1. a free-standing (001) film of 4 cation layers cut from polar orthorhombic (Pca21) HfO2, polar axis c, with 1 × (OH⁻ added on the positive face and H⁺ added on the negative face) per 26 Å² cell: LDA on r²SCAN+rVV10 geometries (remark: not checked against measurements) surface energy σ (mean of both faces, relative to the crystal and free H2O at 0 K) 1.35 J/m², total energy referenced to the bulk monoclinic (P21/c) crystal and isolated H2O molecules at T = 0 K 601.8 meV per cation, E(parent bulk) − E(monoclinic P21/c bulk) 48.6 meV per cation
2. a free-standing (111) film of 5 cation layers cut from monoclinic (P21/c) ZrO2, with 4 × (O replaced by 2 F) on each face per 49 Å² cell: one-shot HSE06 on r²SCAN+rVV10 orbitals and geometries (remark: not checked against measurements) surface energy σ (mean of both faces, relative to the crystal and free HF and H2O at 0 K) -0.78 J/m², formation energy relative to bulk monoclinic P21/c and gas-phase HF and H2O at 0 K -241.4 meV per cation, E_sub per substitution of 2 F for one O on the pristine slab, using HF and producing H2O (negative when energetically favoured) -1.561 eV, ionization potential change ΔI compared with the bare slab (bulk valence band top to vacuum level, both faces averaged) 2.58 eV
3. a free-standing (110) film of 6 cation layers cut from tetragonal (P42/nmc) Hf0.5Zr0.5O2, indexed on a 3.6 × 3.6 × 5.2 Å cell, Hf and Zr in alternate planes, with 1 × (O replaced by NH) on each face per 26 Å² cell: r²SCAN on r²SCAN+rVV10 geometries (remark: not checked against measurements; it may have no barrier to the lower form; only metastable) surface energy σ (mean of both faces, relative to the crystal and free NH3 and H2O at 0 K) 2.48 J/m², formation energy relative to bulk monoclinic P21/c and gas-phase NH3 and H2O at 0 K 789.9 meV per cation, ΔE per O → NH substitution vs. the bare slab (NH3 in, H2O out, negative if favorable) 0.912 eV